According to optB88-vdW//r2SCAN+rVV10, the reaction [C4H9S]* + HfCl4 → Cl* + [C4H9S]HfCl3* at a full inhibitor layer of butanethiol (bound by BuSH + OH* → C4H9S* + H2O; 3.8 per nm²) on hydroxylated monoclinic HfO2(-111), with 2.3 terminal OH and 2.3 bridging OH per nm² (1.31 nm² cell) (remark: not checked against measurements) has a reaction energy from the separated reactants to the separated products of 0.57 eV.